Task: estimate the HSEsol result for InGaAs2 in I-42d.
Answer: calculated bandgap 0.66 eV
Experimentally, Ga0.5In0.5As (alloy) has a band gap of 0.8 eV (polycrystal, 100 K, direct, n = 5e16 to 2.5e18 cm-3, photoconductivity).

Task: estimate the r2SCAN meta-GGA result for a SrAu2Cu(10-10) slab in #166 (t_film = 7.7 Å).
Answer: vacuum work function 3.46 eV

Q: What does DFT (PBEsol) give for CrFeCoGa in #216?
A: The B0 is 223 GPa.

Task: estimate the rMS-RPBEl result for Br substituting for S (next to 1 Ge) in Ag2GeS3 in Cmc21 (1 in 24) (remark: doubtful: it includes the strain energy of another functional's geometry).
Answer: energy of substitution 0.47 eV

Q: What does HSE06 hybrid DFT give for Mg4Pt2GaGe in #187?
A: The calculated bandgap is 0.00 eV.

Task: estimate the DFT (PBEsol) result for LaRuNiAs2 in #129.
Answer: mean atomic volume 17.1 Å^3/atom

Task: estimate the DFT (PBEsol) result for a Ca2MoN3(100) slab in #2 (t_film = 9.8 Å).
Answer: surface energy 1.07 J/m^2

Q: What does r2SCAN meta-GGA give for a TiPt2Cu(110) slab in #123 (t_film = 9.1 Å)?
A: The avg. NN distance rNN is 2.604 Å, the slab thickness d between the centres of the outermost atoms is 7.103 Å and the minimum atomic pair distance r_min is 2.557 Å.

Task: estimate the DFT (PBEsol) result for KLiZnTe2 in #12.
Answer: minimum atomic pair distance r_min 2.646 Å

Task: estimate the HSEsol result for a TiTa2NbC4(110) slab in #99 (t_film = 6.6 Å) (remark: doubtful).
Answer: vacuum work function 3.47 eV

Task: estimate the HSE06 hybrid DFT result for an AuTe2Cl(010) slab in #8 (t_film = 4.0 Å).
Answer: ionization energy 6.15 eV

Task: estimate the r2SCAN+D3(BJ) result for a sulfur-for-fluorine substitution (S_F) (site 1 of 2) in MgMoF6 in #12 (sublattice concentration 1/24).
Answer: energy of substitution 4.11 eV

Q: What does HSEsol give for a neutral N interstitial in Ir2NiCu2Al3 in Cmm2 (32-atom cell)?
A: The electronic DOS in a window of about ±0.4 eV centered on the Fermi energy is 0.323 states/eV per atom.

Q: What does HSE06 hybrid DFT give for MnAu8Cu2 in C2/m?
A: The magnetic moment per atom is 0.40 Bohr magnetons per atom.

Q: What does r2SCAN+SOC give for HfGaAl2 in #139?
A: The electronic DOS in a window of about ±0.4 eV centered on the Fermi energy is 0.281 states/eV per atom.

Q: What does r2SCAN+D3(BJ) give for a sheet of SbP in P-1 (2 layers)?
A: The calculated bandgap is 0.00 eV.

Task: estimate the r2SCAN meta-GGA result for an arsenic-for-aluminum substitution (As_Al) in cubic double perovskite strontium aluminum niobate (sublattice concentration 1/4).
Answer: lattice constant a 7.879 Å, average distance from the impurity site to the 6 nearest atoms 2.074 Å and volumetric strain based on volume per atom 3.580 %

Task: estimate the DFT (PBEsol) result for Ag3In2Sn2 in #12.
Answer: mean atomic volume 22.4 Å^3/atom

Task: estimate the DFT (PBEsol) result for Cs2PbSnGeTe4 in #8.
Answer: enthalpy of formation -0.54 eV/atom

Q: What does DFT-LDA give for the (010) surface of Zr2Ti3Ge4 in P21/c (10.3 Å film)?
A: The electronic DOS in a window of about ±0.2 eV centered on the Fermi energy is 0.813 states/eV per atom.

Task: estimate the vdW-DF-cx result for HfIrSn in #216.
Answer: electronic DOS in a window of about ±0.2 eV centered on the Fermi energy 1.331 states/eV per atom and average Fermi velocity 2.586 10⁵ m/s

Task: estimate the r2SCAN meta-GGA result for CrRh2 in #139.
Answer: enthalpy of formation 0.01 eV/atom

Task: estimate the r2SCAN meta-GGA result for a niobium-for-yttrium substitution (Nb_Y) in M'-yttrium tantalate in #13 (sublattice concentration 1/4).
Answer: lattice constant a 5.081 Å, b lattice parameter 5.468 Å, lattice parameter c 5.254 Å, average distance from the impurity site to the 8 nearest atoms 2.340 Å and volumetric strain based on volume per atom -1.427 %

Task: estimate the r2SCAN-L result for a neutral vacant gallium site (Va_Ga) (next to 6 Cu) in Hf2NiCu3Ga2 in #156 (32-atom simulation cell).
Answer: electronic DOS in a window of about ±0.4 eV centered on the Fermi energy 0.485 states/eV per atom

Task: estimate the DFT (PBEsol) result for a bismuth-for-zirconium substitution (Bi_Zr) in ZrTi2N3 in #164 (sublattice concentration 1/8).
Answer: energy of substitution 8.02 eV

Task: estimate the r2SCAN+SOC result for Rh6Mg4InGa in #139 (remark: doubtful: it includes the strain energy of another functional's geometry).
Answer: energy of mixing ΔE_mix (reference states: Rh3Mg2In and Rh3Mg2Ga, both in space group P4/mmm) 17.47 meV/atom

Q: What does HSE06 hybrid DFT give for a tetragonal cesium strontium chloride(100) slab (t_film = 7.8 Å)?
A: The conduction band minimum below the vacuum level is 1.56 eV.

Task: estimate the vdW-DF-C09 result for CaYAuAg in #216.
Answer: electronic DOS in a window of about ±0.2 eV centered on the Fermi energy 0.692 states/eV per atom and average Fermi velocity 5.639 10⁵ m/s

Task: estimate the r2SCAN meta-GGA result for Sc3RhCu2 in #164.
Answer: mean atomic volume 16.8 Å^3/atom

Q: What does DFT (PBEsol) give for a BaMgO2(001) slab in #62 (t_film = 18.0 Å)?
A: The conduction band minimum below the vacuum level is 2.02 eV.

Task: estimate the HSE03 result for the (110) surface of VPd2Zn in P4/mmm (5.8 Å film).
Answer: electronic DOS in a window of about ±0.2 eV centered on the Fermi energy 0.615 states/eV per atom

Q: What does PET-OMat-S (machine-learned potential) give for CdHfBi in #69?
A: The mean atomic volume is 25.5 Å^3/atom.